Computed values

MACE-MPA-0 (machine-learned potential) predicts that the (111) cubic rubidium selenide surface (18.4 Å film) has a surface energy of 0.12 J/m2.
PET-OMAD-S (machine-learned potential) predicts that CuSnP$_{2}$ [I$\bar{4}$2d, No. 122] has a lowest optical phonon at the zone centre (negative if imaginary) of 66.32 cm⁻¹.
r²SCAN gives Pb$_{3}$STe$_{2}$ [I4/mmm, No. 139] (remark: doubtful: it includes the strain energy of another functional's geometry) a formation energy of -0.52 eV/atom.
PBE gives a neutral Al-on-Ge antisite in Ti4AlGeC2 [P-6m2] (under -1.2% of biaxial strain in the (0001) plane (on the ordered crystal's own axes), 32-atom cell) a mean outward shift of the defect site's first shell of neighbours of 0.011 Å and a largest shift of a host atom of 0.029 Å.
PBEsol gives $\mathrm{Mg_{Zn}}^{×}$ in MgZn$_{2}$O$_{3}$ [Immm, No. 71] (30-atom cell) a mean outward shift of the defect site's first shell of neighbours of -0.021 Å and a largest shift of a host atom of 0.025 Å.
PET-OMAD-S (machine-learned potential) predicts that the (10$\bar{1}$0) Zn$_{3}$SSe$_{2}$ surface [P6$_{3}$mc, No. 186] (6.9 Å film) has a surface energy of 0.36 J/m2.
revPBE predicts that Ba$_{5}$Si$_{3}$ [P4/ncc, No. 130] has a density of states within about 0.4 eV of the Fermi level of 0.621 states/eV per atom.
r²SCAN gives $\mathrm{Ge_{Sb}}$ in Ga$_{2}$AsSb [P3m1, No. 156] (1 in 9) a calculated gap between filled and empty levels of 0.000 eV.
vdW-DF-C09 gives a neutral In vacancy in AlInO3 [R32] (40-atom cell) a net spin moment of the cell of 3 μB and a largest spin moment on one atom of 0.439 μB.
PBE gives Ag$_{3}$Cl$_{2}$F [I4/mmm, No. 139] a bulk modulus of 42 GPa.
HSE06 gives $\mathrm{V_{K}}^{×}$ in CsKO [F$\bar{4}$3m, No. 216] (48-atom cell) a calculated widest gap near the Fermi level of 2.783 eV, a calculated gap between filled and empty levels of 0.264 eV, a net spin moment of the cell of 1 μB and a largest spin moment on one atom of 0.074 μB.
PBE predicts that P substituting for S in CuCo2S4 [Fd-3m] (6.25% P) has a density of states within about 0.4 eV of the Fermi level of 0.489 states/eV per atom.
PBE predicts that Hf substituting for Ti in TiWAl4 [Amm2] (16.7% Hf) has a lattice constant a of 4.068 Å, a lattice constant b of 3.864 Å, a lattice constant c of 11.99 Å, a mean distance from the doped site to its 12 nearest neighbours of 2.865 Å and a change in volume per atom of 1.012 %.
PBE predicts that $\mathrm{Al_{Mg}}$ (site 1 of 3) in Mg$_{6}$SnZnO$_{8}$ [C2/m, No. 12] (16.7% Al) has a calculated widest gap near the Fermi level of 1.318 eV and a calculated gap between filled and empty levels of 0.000 eV.
r²SCAN gives CsEuSi$_{4}$ [Pmmm, No. 47] a density of states within about 0.4 eV of the Fermi level of 1.023 states/eV per atom, a spin polarisation near the Fermi level of 67.85 % and a largest spin moment on one atom of 6.693 μB.
PBE gives the (001) B1 hafnium carbide surface (16.3 Å film) a density of states within about 0.2 eV of the Fermi level of 0.126 states/eV per atom.
PBE gives $\mathrm{B_{i}}^{×}$ in Ga$_{3}$BAs$_{4}$ [P$\bar{4}$3m, No. 215] (32-atom cell) a largest shift of a host atom of 0.772 Å.
PBE gives GeSiC$_{2}$ [I$\bar{4}$2d, No. 122] a volume of 11.3 Å³/atom.
vdW-DF2 predicts that the (010) InGaN$_{2}$ surface [Cm, No. 8] (5.0 Å film) (remark: doubtful: it includes the strain energy of another functional's geometry) has a surface energy of 1.40 J/m2.
SevenNet-0 (machine-learned potential) predicts that Ta$_{2}$NbGe$_{6}$ [C222, No. 21] has a lowest optical phonon at the zone centre (negative if imaginary) of 72.03 cm⁻¹.
PBE predicts that the (110) surface of VB [Fm-3m] (9.1 Å film) has a density of states within about 0.2 eV of the Fermi level of 0.909 states/eV per atom.
r²SCAN predicts that the (010) W$_{2}$MoGe$_{2}$Si$_{4}$ surface [Imm2, No. 44] (4.9 Å film) has a density of states within about 0.2 eV of the Fermi level of 0.427 states/eV per atom.
PBE gives $\mathrm{B_{Ge}}$ (site 2 of 2) in 4H-germanium (1 in 32) a substitution energy of 1.09 eV.
revPBE gives the (11$\bar{2}$0) NiTeSe surface [P3m1, No. 156] (3.7 Å film) (remark: doubtful: the gap is so narrow that the bands may be crossed or inverted) a calculated smallest direct gap of 0.440 eV.
r²SCAN predicts that $\mathrm{In_{Sn}}$ in SnSSe [I4$_{1}$md, No. 109] (1 in 8) has a lattice constant c of 10.74 Å, a mean distance from the doped site to its 6 nearest neighbours of 2.703 Å and a change in volume per atom of -0.207 %.
PBEsol predicts that the (11$\bar{2}$0) PbSiGe$_{2}$ surface [R3m, No. 160] (4.2 Å film) has an electron affinity of 4.28 eV.
PBEsol gives the (110) CoPd$_{2}$Ni surface [Pmmm, No. 47] (4.3 Å film) a density of states within about 0.2 eV of the Fermi level of 1.511 states/eV per atom, a spin polarisation near the Fermi level of -72.67 % and a largest spin moment on one atom of 2.076 μB.
HSE06 gives $\mathrm{Sc_{Mo}}$ in WMoTe$_{4}$ [P$\bar{6}$m2, No. 187] (1 in 4) (remark: doubtful) a net spin moment of the cell of 0.002 μB and a largest spin moment on one atom of 0.000 μB.
optB86b-vdW gives InGaTe2 [I222] (remark: doubtful: it includes the strain energy of another functional's geometry) a formation energy of -0.25 eV/atom.
r²SCAN predicts that HfZr$_{2}$N$_{3}$ [P$\bar{3}$m1, No. 164] has a density of states within about 0.2 eV of the Fermi level of 0.303 states/eV per atom.
PBE gives Si$_{2}$CGe [Pmc2$_{1}$, No. 26] a lattice constant a of 3.455 Å, a lattice constant b of 6.147 Å and a lattice constant c of 5.753 Å.
PBE+D3(BJ) gives the (001) NaCl-type aluminum arsenide surface (7.9 Å film) a density of states within about 0.2 eV of the Fermi level of 0.538 states/eV per atom.